First-principles data

With B3LYP, we obtain for tetragonal AlScTl2F8 [I4/mmm] (remark: doubtful: it includes the strain energy of another functional's geometry) an enthalpy of mixing ΔH_mix from the P4/mmm end members TlAlF4 and TlScF4 of -8.103 meV atom⁻¹.